Calculated properties

A surface Ga atom (bonded to 4 O, and to N of the adsorbate; 1.7 Å below the adsorbate-free surface's top heavy atom) beside intact adsorbed HfCp(NMe2)3 on bare amorphous InGaZnO4 (coverage 0.86 per nm²) was studied in r²SCAN ΔSCF on r²SCAN+rVV10 geometries (remark: its lab check passed, but had no case like this; one small patch, and a learned potential made the glass), where its Ga 2p3/2 core-level shift with respect to the substrate line equals -0.19 eV, its initial-state contribution to the Ga 2p3/2 core-level shift relative to the substrate peak equals -0.22 eV and its Ga 2p3/2 core-level shift from the substrate line (final-state part only) equals 0.03 eV.
A Ga atom (in CH4GaO; bonded to O and C, and to 2 O of the surface) of the adsorbed product of the step O-GaMe2* + H2O → O-GaMe(OH)* + CH4 (earlier: GaMe3 binds at O-H and loses Me as CH4) on α-cristobalite SiO2(101) with 4.9 single silanols per nm² (coverage 0.61 per nm²) was studied in PBEsol ΔSCF on r²SCAN+rVV10 geometries (remark: not checked against measurements; the product may have lower forms), where its shift in gallium 2p3/2 core-electron binding energy (ΔCEBE) from Ga bonded to 3 C in the free Ga(CH₃)₃ molecule equals 0.41 eV.
Within HSE06 ΔSCF on r²SCAN+rVV10 geometries, a surface Ga atom (bonded to 5 O; 1.7 Å below the adsorbate-free surface's top heavy atom) beside the adsorbed product of the step HfCl4 → HfCl3* + Cl* on clean β-Ga₂O₃(010) surface (areal coverage of 0.73 per square nanometer) (remark: its lab check passed, but had no case like this; the surface is metastable, as it has a lower form; the product may have lower forms) is found to have a Ga 2p3/2 core-level shift with respect to the substrate line of 0.85 eV.
Within PBEsol ΔSCF on r²SCAN+rVV10 geometries, a surface Ga atom (bonded to 3 N, and to N of the adsorbate; 1.8 Å below the adsorbate-free surface's top heavy atom) beside the adsorbed product of the step NH2* + aniline → NHPh* + NH3 on GaN(10-10) with one NH₂ on each surface Ga atom and one H on each surface N atom (areal coverage of 1.01 per square nanometer) (remark: its lab check passed, but had no case like this; the product may have lower forms) is found to have a Ga 2p3/2 core-level shift with respect to the substrate line of 0.12 eV.